Compound	Case	Theory	Remark	Sr segregation energy relative to the central layer of the film, negative for favorable segregation [eV per Sr]
a free-standing (111) film of 6 cation layers cut from polar orthorhombic (Pca21) ZrO2	polar axis c, with 1 × (OH⁻ added on the positive face and H⁺ added on the negative face), doped with 1 Sr for Zr and 1 O vacancy per 46 Å² cell, dopants in the outermost cation layer at the polarization's negative face	r²SCAN on r²SCAN+rVV10 geometries	the same calculation in r2SCAN+rVV10 missed its lab check; includes a lasting rearrangement of the host; the doped film is only metastable with the dopants in the middle	-2.287